r2SCAN+rVV10 run on Bi₂Y₄PSe [P2/m] finished: principal component of the electric field gradient at the phosphorus site = -0.90 ×10²¹ V/m², P-site field-gradient asymmetry parameter = 0.33, principal component of the electric field gradient at the selenium site = -3.45 ×10²¹ V/m², Se-site field-gradient asymmetry parameter = 0.21
DFT (r2SCAN) run on In₈AuMg₂ [P4/mmm] finished: average Mg Bader charge = 1.42 e, average Au Bader charge = -0.99 e, average In Bader charge = -0.23 e
r2SCAN shifted to the HSE06 gap run on HgAg₂GeS₄ [Pc] finished: calculated optical absorption onset relative to E_g = 0.05 eV, photon energy at which the direct absorption coefficient reaches 10 μm⁻¹ = 2.80 eV, 589 nm absorption coefficient due to k-conserving transitions = 5.8 per μm, ideal solar cell efficiency for a 0.5 μm thick absorber with direct absorption only = 29.4 %
DFT (r2SCAN) run on Sc2V4Al3C3 [C2/c] finished: electron occupation of the 3d subshell per scandium atom = 1.9, Sc 3d-band center vs. E_F (occupied states) = -2.41 eV, electron occupation of the 3d subshell per vanadium atom = 3.9, V 3d-band center vs. E_F (occupied states) = -2.48 eV, electron occupation of the 3p subshell per aluminum atom = 2.5, Al 3p-band center vs. E_F (occupied states) = -3.21 eV